DFT results

We ran r2SCAN meta-GGA on a neutral S vacancy (next to 1 Hg and 3 Zn) in CdHg2ZnS4 in R3m (32-atom cell, from the pure elements) and found that its defect formation energy is 2.1 eV. We ran HSE06 hybrid DFT on a neutral v_Pt center (4-fold site) in Sr2Pt3AuGe4 in P-4m2 (30-atom simulation cell, with respect to the elemental phases) (remark: doubtful: it includes the strain energy of another functional's geometry) and found that its defect formation energy is 1.4 eV. When a neutral Cd_Mg center in MgCd2SnO4 in Amm2 (32-atom simulation cell, with respect to the elemental phases) is calculated with DFT-LDA (remark: doubtful: it includes the strain energy of another functional's geometry), the defect formation energy is 3.2 eV. We ran r²SCAN+rVV10 on a neutral Pt_Co center in CoPt6Sn in P4/mmm (32-atom simulation cell, with respect to the elemental phases) (remark: doubtful: it includes the strain energy of another functional's geometry) and found that its defect formation energy is 0.9 eV. We ran DFT (PBEsol) on a neutral Va_V center in VTe4 in Cccm (30-atom simulation cell, V-rich chemical potentials) and found that its defect formation energy is 1.8 eV. We ran r2SCAN meta-GGA on a neutral Li interstitial in MgZn7O8 in I-42m (32-atom cell, from the pure elements) and found that its defect formation energy is -0.1 eV. When a neutral v_Sb center (next to 1 Ga and 3 In) in In4GaAl3Sb8 in R3m (32-atom simulation cell, with respect to the elemental phases) is calculated with PBEsol+D3 (remark: doubtful: it includes the strain energy of another functional's geometry), the defect formation energy is 2.4 eV. We ran SevenNet-0 (machine-learned potential) on a neutral Pd vacancy in CrPt4PdP in P4/mmm (28-atom cell, from the pure elements) and found that its defect formation energy is 1.0 eV. We ran MS1 on a neutral Mo_i center in Mo2VReTe8 in Imm2 (24-atom simulation cell, with respect to the elemental phases) (remark: doubtful: it includes the strain energy of another functional's geometry) and found that its defect formation energy is 1.5 eV. When a neutral Ge vacancy in Sr3Al2SnGe in Imm2 (35-atom cell, from the pure elements) is calculated with DFT (PBEsol), the defect formation energy is 2.5 eV. When a neutral Pd vacancy in RhPdCu6 in P4/mmm (32-atom cell, from the pure elements) is calculated with r²SCAN+SOC (remark: doubtful: it includes the strain energy of another functional's geometry), the defect formation energy is 1.8 eV. We ran r2SCAN meta-GGA on a neutral v_P center (site 3 of 4) in In2PAs in P3m1 (48-atom simulation cell, with respect to the elemental phases) and found that its defect formation energy is 2.9 eV. We ran r2SCAN meta-GGA on a neutral v_As center (site 3 of 5) in Ga4AlAs5 in Cm (30-atom simulation cell, with respect to the elemental phases) and found that its defect formation energy is 3.9 eV. When a neutral v_Ca center (6-fold site) in CaPdNi2 in R-3m (36-atom simulation cell, with respect to the elemental phases) is calculated with MACE-MPA-0 (machine-learned potential), the defect formation energy is 3.4 eV. When a neutral Mn_Ge center in Mn6BGe2 in P31m (27-atom simulation cell, with respect to the elemental phases) is calculated with DFT (PBEsol) (remark: doubtful), the defect formation energy is 0.9 eV. When a neutral v_Ge center (site 2 of 7) in Sn6Ge7Si3 in Pm (32-atom simulation cell, with respect to the elemental phases) is calculated with HSE06 hybrid DFT (remark: doubtful: it includes the strain energy of another functional's geometry), the defect formation energy is 2.3 eV. We ran DFT (PBEsol) on a neutral Ga_i center in In2GaAl5N8 in Cm (32-atom simulation cell, with respect to the elemental phases) and found that its defect formation energy is 7.1 eV. When a neutral v_Sr center in Sr2LaRh4Sb3 in P-4m2 (30-atom simulation cell, with respect to the elemental phases) is calculated with DFT (PBEsol), the defect formation energy is 2.8 eV. We ran HSE06 hybrid DFT on a neutral v_Se center (site 3 of 3) in Ag2FeGeSe4 in Pmn2_1 (32-atom simulation cell, with respect to the elemental phases) (remark: doubtful: it includes the strain energy of another functional's geometry) and found that its defect formation energy is 2.1 eV. We ran WC on a neutral Ag-on-In antisite in Ag4InBi in F-43m (24-atom cell, from the pure elements) (remark: doubtful: it includes the strain energy of another functional's geometry) and found that its defect formation energy is 0.7 eV. We ran r²SCAN+rVV10 on a neutral C_Si center (4-fold site) in Si8C7Ge in F-43m (64-atom simulation cell, with respect to the elemental phases) and found that its defect formation energy is 5.3 eV. We ran PET-OMat-S (machine-learned potential) on a neutral Se_Pb center in HPbSeBr in C2/m (24-atom simulation cell, with respect to the elemental phases) (remark: doubtful: it includes the strain energy of another functional's geometry) and found that its defect formation energy is 1.7 eV. When a neutral v_C center (next to 4 Al and 2 Hf) in HfAlC2 in P4/mmm (32-atom simulation cell, with respect to the elemental phases) is calculated with optB88-vdW (remark: doubtful: it includes the strain energy of another functional's geometry), the defect formation energy is -2.9 eV. When a neutral S vacancy in MgCdSTe in Pmm2 (32-atom cell, from the pure elements) is calculated with vdW-DF2, the defect formation energy is 3.1 eV. We ran SevenNet-0 (machine-learned potential) on a neutral H_i center in AgCuO2 in P6_3/mmc (32-atom simulation cell, with respect to the elemental phases) and found that its defect formation energy is -0.9 eV. When a neutral v_Hg center in Cd2HgZnS4 in P1 (32-atom simulation cell, with respect to the elemental phases) is calculated with AM05 (remark: doubtful: it includes the strain energy of another functional's geometry), the defect formation energy is 3.1 eV. When a neutral Mo vacancy (8-fold site) in Ta4Mo3Ir in Pmmm (32-atom cell, from the pure elements) is calculated with DFT (PBEsol), the defect formation energy is 3.3 eV. We ran r²SCAN-L on a neutral v_F center in HgGeF6 in R-3 (32-atom simulation cell, with respect to the elemental phases) (remark: doubtful: it includes the strain energy of another functional's geometry) and found that its defect formation energy is 3.8 eV. When a neutral In_i center in InGa7Te2Se6 in P3m1 (48-atom simulation cell, with respect to the elemental phases) is calculated with MACE-MPA-0+D3(BJ) (machine-learned potential), the defect formation energy is 0.9 eV. When a neutral Ti-on-Ga antisite in Ti3Ga in Pm-3n (32-atom cell, Ti-rich) is calculated with PET-OMat-S (machine-learned potential), the defect formation energy is 0.5 eV. When a neutral Ge-on-Se antisite (site 1 of 4) in KLaGeSe4 in P21 (28-atom cell, from the pure elements) is calculated with LAK (remark: doubtful: it includes the strain energy of another functional's geometry), the defect formation energy is 3.1 eV. We ran LAK on a neutral B-on-Se antisite in a sheet of BSe (36-atom cell, B-rich) (remark: doubtful: it includes the strain energy of another functional's geometry) and found that its defect formation energy is 2.5 eV.